Calculated properties

monoclinic SrYLuF$_{8}$ [C2, #5] by LDA (remark: doubtful: it includes the strain energy of another functional's geometry) → E$_{mix}$ (ref. SrY$_{2}$F$_{8}$ and SrLu$_{2}$F$_{8}$, both C2/m) 0.842 meV/atom